When the (100) surface of MoFeRhNi (space group I-4m2) (7.3 Å film) is calculated with PBEsol, the surface energy is 2.96 J/m2.